Calculated properties

Q: What does PET-OMAD-S (machine-learned potential) give for tetragonal Ga₂LiSc₂ [P4/mbm, no. 127]?
A: The atomic volume is 18.7 Å^3/atom.

Q: What does DFT (PBEsol) give for monoclinic MnCa₅P₄ [Cm, no. 8] (remark: not the ground state)?
A: The atomic volume is 23.4 Å^3/atom.

Task: estimate the HSE06 hybrid DFT result for tetragonal BiAgF₄ [P4/mmm, no. 123].
Answer: atomic volume 15.5 Å^3/atom

Task: estimate the DFT (PBEsol) result for cubic SrGeF₆ (strontium hexafluorogermanate) [Fm3̄m, no. 225].
Answer: atomic volume 18.5 Å^3/atom

Task: estimate the DFT (PBEsol) result for TaV2Ir3Rh3Co3 [P-1].
Answer: atomic volume 12.9 Å^3/atom

Task: estimate the DFT (PBEsol) result for monoclinic Rh₄TiHf₃Si₄ [Pm, no. 6].
Answer: atomic volume 15.1 Å^3/atom

Task: estimate the SevenNet-l3i5 (machine-learned potential) result for hexagonal AlNiEr [P6̄2m, no. 189].
Answer: atomic volume 17.7 Å^3/atom

Task: estimate the HISS result for monoclinic Zr₅HfP₂As₂ [Cm, no. 8].
Answer: atomic volume 19.8 Å^3/atom

Task: estimate the EAM (force field) result for AgPd5Al [P1].
Answer: atomic volume 15.3 Å^3/atom

Task: estimate the r2SCAN meta-GGA result for GaAl2As3 [Cmc21].
Answer: atomic volume 22.9 Å^3/atom

Task: estimate the PET-MAD-S 1.6 (machine-learned potential) result for monoclinic Hg₂Cd₃SeTe₄ [Cm, no. 8].
Answer: atomic volume 34.1 Å^3/atom

Q: What does r2SCAN meta-GGA give for monoclinic Si₅Ge₂CSn₂ [Cm, no. 8]?
A: The atomic volume is 20.7 Å^3/atom.

Task: estimate the HSE06 hybrid DFT result for orthorhombic Pd₃Rh₃Sc₅Y [Imm2, no. 44].
Answer: atomic volume 17.8 Å^3/atom

Q: What does DFT (PBEsol) give for monoclinic GaInAg₂Se₂Te₂ [C2, no. 5]?
A: The atomic volume is 28.5 Å^3/atom.

Q: What does DFT (PBEsol) give for VOs [Pm-3m]?
A: The atomic volume is 13.4 Å^3/atom.

Task: estimate the PET-MAD-S 1.6 (machine-learned potential) result for monoclinic ordered ScTe₀.₇₅Se₀.₂₅ [C2/m, no. 12].
Answer: atomic volume 24.2 Å^3/atom

Q: What does r2SCAN meta-GGA give for monoclinic Sn₂BaCs₂S₄ [C2/m, no. 12]?
A: The atomic volume is 33.9 Å^3/atom.

Q: What does rev-vdW-DF2 give for B3PN2 [Cmcm]?
A: The atomic volume is 11.0 Å^3/atom.

Q: What does r2SCAN meta-GGA give for Mg5CdGa2 [Amm2]?
A: The atomic volume is 20.3 Å^3/atom.

Task: estimate the MACE-MPA-0 (machine-learned potential) result for rhombohedral Cu₄La₄S₇O [R3m, no. 160].
Answer: atomic volume 27.1 Å^3/atom

Task: estimate the PET-OMat-S+D3(BJ) (machine-learned potential) result for K2VCl3F [Immm] (remark: not the ground state).
Answer: atomic volume 23.7 Å^3/atom

Q: What does r2SCAN meta-GGA give for orthorhombic Cu₇Pt₃Co₂ [Cmmm, no. 65]?
A: The atomic volume is 12.6 Å^3/atom.

Task: estimate the DFT (PBEsol) result for monoclinic Ga₃Co₂La₃ [C2/m, no. 12].
Answer: atomic volume 21.0 Å^3/atom

Q: What does r2SCAN meta-GGA give for Ni4AgAl5 [P4/mmm]?
A: The atomic volume is 12.6 Å^3/atom.

Q: What does rVV10 give for monoclinic TaHfS₃Se [Pm, no. 6]?
A: The atomic volume is 22.0 Å^3/atom.

Task: estimate the PET-MAD-S 1.6 (machine-learned potential) result for trigonal Al₃GaP₃As [P3m1, no. 156].
Answer: atomic volume 21.1 Å^3/atom

Task: estimate the DFT (PBEsol) result for tetragonal RuMoTi₂Sr₄O₁₂ [I4/mmm, no. 139].
Answer: atomic volume 11.9 Å^3/atom

Task: estimate the HISS result for CuAuAg7 [P312].
Answer: atomic volume 17.1 Å^3/atom

Q: What does r2SCAN+rVV10 give for orthorhombic PdNi₃PtLa [Imma, no. 74]?
A: The atomic volume is 15.6 Å^3/atom.

Task: estimate the SevenNet-0 (machine-learned potential) result for orthorhombic PbCuAu₂Te₄ [Fmm2, no. 42].
Answer: atomic volume 32.7 Å^3/atom

Task: estimate the HSEsol result for monoclinic BiInAu [C2/m, no. 12].
Answer: atomic volume 25.5 Å^3/atom

Q: What does r2SCAN meta-GGA give for tetragonal Cu₁₂NbTi₂ [I4/m, no. 87]?
A: The atomic volume is 12.5 Å^3/atom.